compound	method	remark	segregation energy from its most stable site in bulk Mo (negative if bound) [eV]
W diffusion along the Σ13 (510)[001] symmetric tilt grain boundary in bcc Mo	RPBE	the same calculation in r2SCAN missed its lab check	0.00